Simulation summary

According to rev-vdW-DF2, the band of the Mo-N stretch of N bonded to C and Mo (mixed with the rock of CH3 bonded to C; C-N stretch of N bonded to C and Mo; one mode per cell) at the reacting site after the step O-H* + Mo(NtBu)2(NMe2)2 → O-Mo(NtBu)2(NMe2)* + HNMe2 on (101)-oriented alpha-cristobalite SiO$_2$ with 4.9 Q3 Si-OH surface sites per nm² (simulation cell of 1.6 nm²) (remark: the product may have lower forms) has an average length of the stretching bonds of 1.787 Å. According to DFT-PBEsol, the band of the Si-H stretch of SiH bonded to three Si (one mode per cell) at the reacting site after the step NH3(g) → NH2* + H* (at two bonded surface atoms (bare Si and bare Si)) on Si(110) with adsorbed H covering the rest of the surface (simulation cell of 1.3 nm²) (remark: the product may have lower forms) has an average length of the stretching bonds of 1.509 Å.